We ran HSE06 on NiAgSn$_6$ (space group P$\bar{3}$, trigonal) and found that its density of states within about 0.4 eV of the Fermi level is 0.373 states/eV per atom.
When TaCrIr$_6$ (space group P4/mmm, tetragonal) is calculated with LDA, the net magnetic moment is 0.1 μB/atom.
We ran LDA on Ni3GeSi2 (space group Pmm2) (+2.25% shear strain between [001] and [100]) and found that its density of states within about 0.4 eV of the Fermi level is 0.302 states/eV per atom, its energy relative to the unstrained cell is 2.092 meV/atom and its shear stress is 2.558 GPa.
When Ni$_3$CuInBi (space group P$\bar{6}$m2, hexagonal) is calculated with PBEsol, the lowest optical phonon at the zone centre (negative if imaginary) is -35.15 cm⁻¹.
We ran r²SCAN on SnGeS$_4$ (space group P$\bar{4}$2c, tetragonal) and found that its shear modulus (Hill average) is 13.17 GPa, its Young's modulus (Hill average) is 34.25 GPa, its elastic constant C11 is 46.37 GPa, its elastic constant C12 is 8.37 GPa and its elastic constant C13 is 28.98 GPa.
When V$_2$MoC$_2$ (space group Cmc2$_1$, orthorhombic) is calculated with TPSS, the density of states within about 0.2 eV of the Fermi level is 0.563 states/eV per atom.
When CeZnGe (space group P63/mmc) is calculated with PBEsol, the net magnetic moment is 0.2 μB/atom.
We ran r²SCAN on ZrSiC$_2$ (space group P3m1, trigonal) and found that its hole mass (harmonic mean over directions) is 0.344 m_e.
We ran LDA on Hf$_2$Sn$_3$S$_4$Se$_6$ (space group P3m1, trigonal) and found that its hole mass (harmonic mean over directions) is 0.263 m_e.
We ran PBEsol on FeRh2Ge (space group Fm-3m) and found that its density is 10.42 g/cm³, its mean distance to the nearest neighbour is 2.586 Å, its lattice constant a is 5.972 Å and its mean distance from the Rh site to its 8 nearest neighbours is 2.586 Å.
We ran LDA on S (space group I4/mmm, tetragonal) and found that its density of states within about 0.2 eV of the Fermi level is 0.297 states/eV per atom and its mean Fermi velocity is 9.480 10⁵ m/s.
We ran r²SCAN on RuInO$_4$ (space group P2$_1$/c, monoclinic) ((001)-plane biaxial strain: +3%, cell clamped out of plane) (remark: doubtful: the average over energy may be far from the value at the Fermi level itself, and can even change the other way) and found that its density of states within about 0.4 eV of the Fermi level is 0.186 states/eV per atom.
We ran TPSS on a free-standing 2D crystal of Ge$_2$Bi$_2$Se$_5$ and found that its calculated smallest direct gap is 0.855 eV.
When Nb2Ni5Pd5 (space group Pmmm) is calculated with MS-PBEl, the density of states within about 0.4 eV of the Fermi level is 0.853 states/eV per atom.
When RhSn2 (space group Pnma) is calculated with r²SCAN, the calculated band gap is 0.0 eV. Measurements on RhSn2 (C16, I4/mcm) find a band gap of 0 eV (a metal, no gap).
When Cr$_2$MoVN$_4$ (space group P$\bar{6}$m2, hexagonal) ((0001)-plane biaxial strain: -2.25%) is calculated with r²SCAN, the lattice constant a is 2.701 Å, the lattice constant c is 10.62 Å, the density is 7.594 g/cm³, the mean distance to the nearest neighbour is 2.036 Å, the shortest distance from Mo to its first shell of neighbours is 2.110 Å and the longest distance from Mo to its first shell of neighbours is 2.110 Å.